Simulation summary

1. hcp Ni [P63/mmc], (0001) surface, 4.1 Å film: MEAM (force field) γ$_{surf}$ 1.6 J/m^2 [measured: Ni (Fm-3m): mean surface energy = 1.73 J/m²]